First-principles data

According to PBE, Pt4GeSi3 [Pm] has a mean distance from the Pt site to its 10 nearest neighbours of 2.718 Å.

At the PBE level, monoclinic ordered PtGe0.125Si0.875 [No. 6] shows a mean distance from the Pt site to its 10 nearest neighbours of 2.709 Å.

According to PBEsol, monoclinic PtNi3Ge2Si2 [No. 6] has a mean distance from the Pt site to its 10 nearest neighbours of 2.599 Å.